With HISS, we obtain for an O vacancy near the amorphous SiO2/β-Ga2O3(-201) interface (2-coordinated site (all Si) in amorphous SiO2, 3.0 Å away from interface 1) (remark: one site in one model; not converged with the cell's size; the same calculation in HSE06 missed its lab check) a (+2/0) trap energy level above the β-Ga2O3 valence band (ET − EV) of 3.57 eV.
With r2SCAN, we obtain for H interstitial near the a-Al2O3/β-Ga2O3(-201) interface (4.3 Å into the β-Ga2O3 from interface 1, bonded to 1 O at charge +1, bonded to 2 Ga at charge -1) (remark: one site in one model; one charge is only metastable; the same calculation in HSE06 missed its lab check) a (+1/-1) trap energy level above the β-Ga2O3 valence band (ET − EV) of 3.43 eV.